DFT results

revTPSS predicts that an isolated sheet of PbBi$_2$Te$_4$ has an EA of 4.36 eV.
GGA-PBEsol gives an isolated sheet of HfTiS$_6$ (+2% biaxial strain in its plane) (remark: doubtful) an EA of 5.25 eV.
DFT-LDA gives an isolated sheet of Li$_4$OI$_2$ (+2.25% biaxial strain in its plane) an EA of 2.06 eV.
revTPSS gives an isolated sheet of HfSnS$_4$ an EA of 6.19 eV.
GGA-PBEsol predicts that an isolated sheet of MoSSe has an EA of 3.90 eV.
DFT-LDA gives an isolated sheet of Pb$_2$SSe (remark: doubtful) an EA of 3.33 eV.
GGA-PBEsol gives an isolated sheet of BiSbTe$_3$ (-1% biaxial strain in its plane) an EA of 4.21 eV.
HSE06@PBE gives a sheet of HfPtSSe3 (+3% biaxial strain in its plane) (remark: doubtful) an EA of 4.69 eV.
HSE06 hybrid DFT predicts that an isolated sheet of SnAs$_2$Se$_4$ (remark: doubtful: the step to a band edge, which was taken from another method's bands, may not hold here) has an EA of 4.66 eV.
GGA-PBE gives a sheet of GeSe (+3% biaxial strain in its plane) an EA of 3.56 eV.
GGA-PBE gives an isolated sheet of SnZnTe$_2$ (+3% biaxial strain in its plane) (remark: doubtful) an EA of 4.77 eV.
GGA-PBEsol predicts that an isolated sheet of PbO (lead(II) oxide) (+1% uniaxial strain along a shortest lattice vector) has an EA of 2.21 eV.
HSE06 hybrid DFT gives an isolated sheet of CdI$_2$ (cadmium iodide) an EA of 3.42 eV.
HSE06@PBE predicts that an isolated sheet of Hf$_3$S$_4$Se$_2$ (+1.5% biaxial strain in its plane) has an EA of 4.54 eV.
DFT-LDA predicts that a sheet of BiTeI (+1.5% biaxial strain in its plane) (remark: doubtful) has an EA of 4.30 eV.
GGA-PBEsol gives an isolated sheet of WMoO$_6$ (+2.4% uniaxial strain along a shortest lattice vector) (remark: doubtful) an EA of 7.09 eV.
WC predicts that an isolated sheet of SnO (tin monoxide) (remark: doubtful: it relaxed to a cell whose proportions differ from the given one's by over 8%) has an EA of 3.06 eV.
PBE+D3 gives a sheet of MgCdCl4 (on the lattice of MgZnCl4) an EA of 3.45 eV.
HSE06 hybrid DFT predicts that a sheet of MoO3 (-0.75% biaxial strain in its plane) has an EA of 6.76 eV.
PBEsol+D3 gives an isolated sheet of InS (indium monosulfide) (+6% biaxial strain in its plane) an EA of 5.09 eV.
PBE+D3 predicts that a sheet of GaTe has an EA of 3.77 eV.
GGA-PBE predicts that an isolated sheet of BiVBr$_6$ (+3% uniaxial strain along a shortest lattice vector) has an EA of 5.75 eV.
GGA-PBE gives an isolated sheet of CaI$_2$ (calcium iodide) an EA of 2.82 eV.
GGA-PBEsol gives an isolated sheet of As (arsenic) (+2% uniaxial strain in its plane, at right angles to a shortest lattice vector) an EA of 3.86 eV.